DFT results

Q: What does HISS give for Ti3MoC2N2 (space group P4mm)?
A: The calculated band gap is 0.0 eV.

Q: What does HISS give for LaIBr2 (space group Cmc21)?
A: The calculated band gap is 4.0 eV.